{"formula": "Ga dangling bond (backed by three N) with added H near the interface of SiO2 on GaN(1-100)", "case": "at a depth of 0.6 Å in the GaN from interface 1", "xc": "hybrid DFT (HSE06)", "remark": "one site in one model; a lower structure may be missing; not checked against measurements", "binding energy (positive if bound) relative to interstitial H 5.7 Å into the GaN (Fermi level at the CBM of GaN) [eV]": 2.73}